DFT results

Formula, Space group, Case, Functional, Remark, Result
third transition state in the aqueous cleavage of the Si-Si bond of SiH(OH)-SiH2 in the ring SiH(OH)(SiH2)3 (a cluster model of amorphous silicon) by OH⁻, -, "3 further explicit waters, etchant at 1 mol/L, associative path; at this point: 2 H transfers", ωB97M-V/SMD//B3LYP-D4, -, intrinsic atomic orbital charge on the central Si 1.24 e; intrinsic atomic orbital charge on the leaving Si -0.05 e
Si substituting for Mo at the coincidence interface of tetragonal MoSi2(110) with N-terminated TiN(111), -, "substituting on the most compressed Mo site, one antisite atom per 0.71 nm², matched at 4:9 surface cells, rotated by 0.1°, TiN strained by 0.9% and 0.6%", r²SCAN, "not checked against measurements; an idealized interface, with no sites tried inside the TiN; the antisite atom relaxes over 1 Å off that site", segregation energy from a substitutional site in bulk MoSi2 (negative if bound) -3.02 eV
bare Ru(0001) surface, -, "reaction [CH3O3S]* + HfCp(NMe2)3 → NMe2* + [CH3O3S]Hf(C5H5)(NMe2)2* (HfCp(NMe2)3 = (cyclopentadienyl)tris(dimethylamido)hafnium) at a full inhibitor layer of methanesulfonic acid (bound by MeSO3H → CH3SO3* + ½ H2; 5.7 per nm²), less one molecule per cell,, A = 1.57 nm² per cell", optB88-vdW//r2SCAN+rVV10, "not checked against measurements; from a constrained structure, not a true saddle", transition-state energy (relative to the separated reactants) 2.10 eV; activation barrier (from the adsorbed state) 2.97 eV
"butanal adsorbed on dried amorphous SiO2, with strained, exposed Si and 1.4 free OH per nm²", -, "coverage 0.69 per nm², intact", r2SCAN+rVV10, "one small patch, and a learned potential made the glass; the surface is metastable, as it has a lower form; at best metastable, as a reacted form is lower in r2SCAN+rVV10", net Bader charge on the adsorbate 0.03 e; vacuum level shift on adsorption -1.18 eV
In2PtSr, Cmcm, r2SCAN-optimized geometry with lattice parameters a < c < b, LAK, -, mean Fermi velocity 7.01 ×10⁵ m/s
a-In–Ga–Zn–O with cation ratio In:Ga:Zn = 5:1:3, -, "O atom (bonded to 2 In and 1 Ga; 2.73 Å from the defect) at an O vacancy holding two H (charge 0; as two H on metals; the missing O was bonded to 2 In and 1 Zn; nearest metals In at 2.1 Å, In at 2.1 Å, Zn at 2.2 Å, In at 3.2 Å and Zn at 3.2 Å)", HSE06 on r2SCAN geometries, such values missed their lab check; a learned potential made the glass, quadrupole coupling C_Q of ¹⁷O 3.84 MHz
SiO2/Si(110) system with nitrogen incorporation, -, mean line of the regular Si atoms inside the Si in a stack, r2SCAN ΔSCF on HSE06 geometries, one small model of the interface, "core-level Si 2p binding energy (from the valence band maximum of Si, calibrated to one measured line) 99.26 eV"
Mg in place of Al paired with Hf in place of Al at the 180° domain wall on (11-20) in wurtzite AlN, -, "the armchair inversion boundary, charge 0, defect at (0.333, 0.667, 0) and (-0.667, -0.333, 0) of the non-polar parent's cell, one defect per 107 Å² of wall", r2SCAN+rVV10, -, shortest bond of Hf (in its preferred domain) 1.97 Å; Bader charge of Hf (in its preferred domain) 2.32 e
gas-phase reaction Al(C2H5)2Cl → AlH(C2H5)Cl + C2H4, -, -, PBE0-D3(BJ), the same calculation in ωB97M-V missed its lab check on main-group barriers; the saddle lies below the separated products, activation enthalpy at 298 K (one step) 132.2 kJ/mol; activation entropy at 298 K and 1 bar (one step) -13 J/(mol K)
CHFBrI⁺(g) dissociating from its rearranged geometry to CHFBr(g) and I⁺(g), -, -, ωB97M-V//ωB97X-D3(BJ), not checked against measurements, dissociation energy at 0 K 2.68 eV
the reaction Hf(N(CH3)2)* + H* → Hf* + HN(CH3)2* on Si-terminated HfSi(210) (axes b < c < a), -, -, harmonic transition-state theory on r2SCAN+rVV10//rev-vdW-DF2, "the same calculation in rev-vdW-DF2 missed its lab check on barriers; a lower minimum lies just before the saddle; only an estimate, as no saddle converged", "log10 of the forward rate constant in s⁻¹ (200 °C, per site at unit coverages) -3.4; log10 of the forward rate constant in s⁻¹ (300 °C, per site at unit coverages) -0.5; log10 of the forward rate constant in s⁻¹ (400 °C, per site at unit coverages) 1.5"
4-atom Ni nanocluster on the hydroxylated α-Al2O3(0001) surface carrying 15.3 bridging OH per nm², -, most stable 3D or vertical isomer, r2SCAN+rVV10, -, shortest Ni-Ni distance within the cluster 2.24 Å; shortest distance to a surface O atom 1.97 Å; net Bader charge on the cluster 0.00 e; net Hirshfeld spin moment on the cluster 3.9 μB; adhesion energy against the free cluster frozen in this shape (positive if bound) 2.67 eV
monoclinic HfO2, -, "Ba_Hf–H_i, charge -1, C1 symmetry, local vibrational mode: the highest of 2, mainly a stretch of O-H", r²SCAN, the neighbours' giving way would lower it by roughly 1%, anharmonic fundamental wavenumber (along this mode alone) 3355 cm-1; anharmonic first-overtone wavenumber 6510 cm-1; anharmonic fundamental wavenumber (with D in place of H) 2479 cm-1; anharmonic H/D wavenumber ratio 1.353; anharmonic change of the wavenumber (from the harmonic one) -5.4 %
gas-phase reaction RuO4 + HOSiH2OSiH2OH → RuO3(OSiH2OSiH2OH)(OH), -, path: proton relay through the neighboring OH; second reactant: a molecular model of a pair of neighbouring silanols; surface modeled: silica, ωB97X-D3(BJ), -, "activation entropy at 298 K and 1 bar (from separated reactants, singlet path) -197.6 J/(mol K); zero-point contribution to the activation enthalpy (from separated reactants, singlet path) -4.1 kJ/mol"
a-InGaZnO4, -, "In atom (bonded to 5 O; to 6 O without the defect; 2.35 Å from the defect) at an O vacancy (charge +2; the missing O was bonded to 2 In and 2 Zn; nearest metals Zn at 2.1 Å, In at 2.3 Å, In at 2.4 Å, Zn at 2.6 Å and Ga at 3.2 Å)", r²SCAN, "such values missed their lab check, which had only other elements; a learned potential made the glass", quadrupole coupling C_Q of ¹¹⁵In 212 MHz; field-gradient asymmetry η 0.86
β-Si3N4(0001) with 6.0 OH/nm² and 6.0 NH/nm², -, "reaction N-H* + Hf(NMe2)4 → N-Hf(NMe2)3* + HNMe2 (Hf(NMe2)4 = tetrakis(dimethylamido)hafnium), A = 1.50 nm² per cell", HSE06-D3(BJ)//r2SCAN+rVV10, "r2SCAN+rVV10 missed its lab check on barriers; from a constrained structure, not a true saddle; the slab has a lower form", activation barrier (from the adsorbed state) 0.70 eV; transition-state energy (relative to the separated reactants) -0.33 eV
reaction CoCp2* → Co(cyclo[CCHCHCHCH])(Cp)* + H* on Al/Co-terminated CoAl(110), -, -, r2SCAN+rVV10//rev-vdW-DF2, the same calculation in rev-vdW-DF2 missed its lab check; the program warned about an electronic state; the slab's lower magnetic state isn't used, activation barrier from the adsorbed reactant 0.14 eV
reaction Ti(Cp)* → Ti* + (Cp)* on Si-terminated C49-TiSi2(021) (axes a < c < b), -, -, RPBE//rev-vdW-DF2, this method puts whole depositions too far uphill, reaction energy (each species adsorbed separately) 2.16 eV
cubic InAs, F-43m, "F_As, 1E20 defects/cm3 of charge +2, F relaxes away from the ideal site, phonon scattering by carriers not included", HSE06 (partly with r2SCAN force constants) + T-matrix and Boltzmann transport, the same calculation in r2SCAN missed its lab check on dopants that give free carriers; the defect's scattering is probably a little low, reduction of the lattice thermal conductivity at 300 K 66 %; added thermal resistivity at 300 K 73 m K/kW
gas-phase dissociation Nb(OMe) → Nb + OCH3, -, -, CCSD(T)//ωB97X-D3(BJ), not checked against measurements, bond dissociation energy at 0 K 4.32 eV
2H-WSe2, -, Rh_W, HSE, less sure for a partly filled d or f shell, transition level above valence band (+1/0) 0.49 eV; transition level below conduction band (+1/0) 1.03 eV; transition level above valence band (0/-1) 0.78 eV; transition level below conduction band (0/-1) 0.73 eV
H2O2-mediated oxidation of the Si–Si bond of SiH2(OH)-Si(SiH3)(GeH3)2 (a molecular model of SiGe) in water, -, "explicit solvation by 3 extra waters, 1 molar etchant, oxidation in more than one elementary step", LC-ωPBE-D3(BJ)/SMD//B3LYP-D4, this method missed its lab check, "Gibbs energy barrier at 25 °C (largest rise from the reactants or any minimum reached first) 109.8 kJ/mol; log10 of the Eyring rate per bond in s⁻¹ (25 °C, 1 mol/L of etchant) -6.4"
gaseous SiMe3(NiPr2)⁺, -, "doublet, cation of: (diisopropylamino)trimethylsilane", ωB97X-D3(BJ), -, shortest Si-C distance (center to ligand) 1.851 Å; longest Si-C distance (center to ligand) 1.856 Å; Si-N distance 1.862 Å; smallest C-Si-C angle 110 degrees; largest C-Si-C angle 115 degrees; smallest C-Si-N angle 102 degrees
a-In–Ga–Zn–O with cation ratio In:Ga:Zn = 4:1:1, -, "O atom (bonded to 3 In and 1 Ga; 3.11 Å from the defect) at interstitial H (charge -1; as H on metal; nearest metals In at 1.9 Å, In at 2.2 Å, In at 2.5 Å, In at 2.6 Å and Zn at 3.2 Å)", HSE06 on r2SCAN geometries, such values missed their lab check; a learned potential made the glass; usually not the lowest form at this charge; includes a lasting rearrangement of the glass, quadrupole coupling C_Q of ¹⁷O -3.09 MHz
a free-standing (-201) film of 6 cation layers cut from β (C2/m) Ga2O3, -, "indexed on a 12.2 × 3.0 × 5.8 Å cell, 2×1 cell, with 6 H2O taken up on each face per 45 Å² cell", one-shot HSE06 on r2SCAN+rVV10 orbitals and geometries, not checked against measurements, energy relative to the bulk β (C2/m) phase and free H2O at 0 K -235.0 meV per cation
interstitial O in amorphous In-Zn oxide (In:Zn = 1:3), -, "at a site where it rests at charge 0 as a peroxide ion, with O bonded to Zn at 1.98 Å, In at 2.18 Å, and O bonded to Zn at 1.94 Å, Zn at 2.08 Å, In at 2.27 Å, Fermi level at the conduction band minimum, against ½O2", HSE, "a learned potential made the glass; not checked against measurements, and a related check on crystals missed; one site in one model", formation energy (charge -2) -0.46 eV
wurtzite GaN co-doped with Mg (6.25% of cation sites) and W (2.08% of cation sites), -, "no applied stress, one SQS realization with cell contents Ga44Mg3WN48", DFT-LDA, not checked against measurements, static permittivity perpendicular to c (at fixed strain) 10.17; static permittivity along c (at fixed strain) 11.52
reaction iPr-amd* → CH3CH(CH3)NC(CH3)NC(CH3)CH3* + H* on Al/Ni-terminated NiAl(110), -, "iPr-amd: N,N'-diisopropylacetamidinate", RPBE//rev-vdW-DF2, not checked against measurements, reaction energy (each species adsorbed separately) 0.83 eV
bare RuAl(110), -, "surface Ru atom (bonded to 6 Al and 4 Ru, and to C and O of the adsorbate; level with the adsorbate-free surface's top heavy atom) beside intact adsorbed hexafluoroacetylacetone (enol), coverage 1.00 per nm²", RPBE ΔSCF on r2SCAN+rVV10 geometries, "its lab check passed, but had no case like this", core-level Ru 3d5/2 binding-energy shift (relative to the substrate's own line) 0.36 eV
Mn at the coincidence interface of Mo(110) with Ti-terminated TiN(111), -, "one solute atom per 0.98 nm², matched at 14:13 surface cells, rotated by 0.8°, TiN strained by 0.2% and -2.7%", r²SCAN, "not checked against measurements; an idealized interface, with no sites tried inside the TiN", segregation energy from a substitutional site in bulk Mo (negative if bound) (most stable site) -0.09 eV
wurtzite CoO(0001) with 5.7 bridging OH per nm² (a model of cobalt's native oxide), -, "reaction Ru(EtCp)2 → C14H17Ru* + H* (by C-H scission, and then H2O leaves to the gas; Ru(EtCp)2 = bis(ethylcyclopentadienyl)ruthenium) at a full inhibitor layer of aniline (bound by aniline + OH* → C6H6N* + H2O; 3.6 per nm²), less one molecule per cell,, 1.40 nm² cell, gas at 10 Pa", transition-state theory on optB88-vdW//r2SCAN+rVV10, not checked against measurements; other bonds change too; the reference layer relaxed to a lower form; this method nearly closes the oxide's gap; with estimated vibrations, Arrhenius activation energy of desorption of the gaseous product (250 °C) 1.03 eV; log10 of the rate constant of desorption of the gaseous product in s⁻¹ (250 °C) 7.2
clean GaAs(110) surface, -, "O atom (bonded to 3 Ga of the surface) of reacted O3 (split into O2 (on As and Ga) and O (on Ga)), adsorbed at an areal density of 0.74/nm²", r2SCAN+rVV10, other products may be lower, shortest bond length O-Ga (to the surface) 1.91 Å; longest bond length O-Ga (to the surface) 2.03 Å; height above the adsorbate-free surface's top heavy atom -0.9 Å